DFT results

When Nb1 S8 W3 [R-3m] is calculated with rVV10 (remark: doubtful: the cell and its end members may not have kept one structure), the alloy formation enthalpy from the R-3m parent compounds NbS2 and WS2 is -6.576 meV/atom.